Computed values

DFT (r2SCAN) predicts that the (111) facet of antifluorite Na₂S [No. 225] (15.1 Å film) has a VBM depth below vacuum of 4.2 eV.